{"compound": "MgCp2 adsorbed on bare bixbyite Y2O3(111)", "system": "non-dissociative adsorption, θ = 0.52 nm⁻²", "method": "ωB97M-V//r2SCAN+rVV10", "remark": "not checked against measurements; partly dissociated, with a bond stretched by over 18%", "adsorption energy E_ads (negative = exothermic) [eV]": -2.40}